At the r2SCAN+SOC level, tetragonal LaMo2Si2C [#123] shows an E_f of -0.53 eV/atom.
At the PET-OMat-S (machine-learned potential) level, the (11-20) surface of Ca2NH [R-3m] (7.1 Å film) shows a surface formation energy of 1.05 J m⁻².
At the EV93 level, orthorhombic Hf4Zr2CoBi2 [#38] shows a computed band-gap energy of 0.00 eV.
According to PBEsol, neutral Te_Zn in rhombohedral ordered Cd0.25Zn0.75S0.75Te0.25 [#160] (32 atoms/cell) has a computed largest gap near EF of 0.597 eV and a computed energy separation between the highest filled and lowest empty states of 0.597 eV.
According to PET-MAD-S 1.6 (machine-learned potential), AuInBi [C2/m] has a K0 of 59 GPa.
At the r2SCAN+rVV10 level, Pt_Au in tetragonal NiAu2 [#139] (substituted fraction x = 1/18) (remark: doubtful) shows a near-EF spin polarization of -26.47 % and a net μ_spin per cell of 3.131 μ_B.
According to rVV10, Al_Mo (site 2 of 3) in trigonal Mo3VSe3Te5 [#156] (substituted fraction x = 1/9) has a cell length a of 3.538 Å, a c of 27.45 Å, a doped-site bond distance d_avg, averaged over the 6 nearest neighbours of 2.781 Å and a relative variation of the volume per atom of 1.204 %.
According to PBEsol, tetragonal Ca2Ir2GaSi [#99] has a DOS within ~0.4 eV of EF of 0.432 states/eV per atom, a Hill shear modulus of 51.04 GPa, a Hill-averaged Young's modulus of 125.3 GPa, a c11 of 188.8 GPa, a c12 of 58.78 GPa and a c13 of 39.48 GPa.